| Crystal | Symmetry | Case | Theory | Average DOS within approximately ±0.2 eV of the Fermi level [states/eV per atom] |
|---|---|---|---|---|
| (001) Au$_{5}$Zn$_{2}$Al$_{2}$ surface | C2/m, no. 12 | t$_{film}$ = 10.4 Å | rev-vdW-DF2 | 0.256 |